Crystal & Space group & Method & Result \\
\hline
Sr4CaAu5 & P4/mmm & DFT (r2SCAN) & electrons per atom (filled shells, Au 5d) 9.9; band centre from the Fermi level (filled shells, Au 5d) -4.65 eV \\
MnInSn2Se4 & P2/m & r2SCAN+rVV10 & formation energy -0.54 eV per atom \\
Zn₄Mn₅Te₃O₁₈ & C2/c & r2SCAN+U & mean Bader charge (Zn) 1.36 e; mean Bader charge (Mn) 1.55 e; mean Bader charge (Te) 3.42 e; mean Bader charge (O) -1.30 e \\
Y3Ga4Ge2 & P-62m & DFT (r2SCAN) & mean Bader basin volume (Y) 16.3 Å³; mean Bader basin volume (Ga) 20.3 Å³; mean Bader basin volume (Ge) 26.3 Å³ \\
cesium thorium selenide (Cs₂ThSe₃) & C2/m & r2SCAN+rVV10 & mean Bader basin volume (Cs) 39.2 Å³; mean Bader basin volume (Th) 23.0 Å³; mean Bader basin volume (Se) 40.8 Å³ \\
gold antimonide (Au₃Sb₂) & C2/c & DFT (r2SCAN) & width of hyperbolic range 0.00 eV; mean interband ε2 from 800 to 2500 nm 44 \\
Zr₆B₂CS₃ & C2/m & DFT (r2SCAN) & formation energy -1.40 eV per atom \\
CdB12H12 & Cc & r2SCAN + spin-orbit coupling & valence spin splitting 0.00 meV; conduction spin splitting 0.00 meV \\
C₈H₇BrO₂Ru & P-1 & r2SCAN+rVV10 shifted to the HSE06 gap & refractive index at long wavelengths 1.87; electronic permittivity 3.50; refractive index at 589 nm 1.92; birefringence at long wavelengths 0.167; birefringence at 589 nm 0.194; Abbe number 24 \\
Ba-Ag-Ga compound BaAg₅Ga₂ & Immm & DFT (r2SCAN) & electrons per atom (filled shells, Ga 4p) 2.7; band centre from the Fermi level (filled shells, Ga 4p) -2.38 eV \\
Ba-Sr-Ir compound Ba₃Sr₆Ir & Cmcm & DFT (r2SCAN) & nearest neighbours (Ba–Ir) 2.89 Å; nearest neighbours (Sr–Ir) 2.94 Å; nearest neighbours (Ba–Sr) 4.17 Å \\
In4Sn3O12 & P1 & DFT (r2SCAN) & elastic constant (C44) 82.4 GPa; elastic constant (C55) 82.5 GPa; elastic constant (C66) 87.2 GPa; elastic constant (C14) -12.4 GPa; elastic constant (C15) -2.3 GPa; elastic constant (C16) 20.0 GPa \\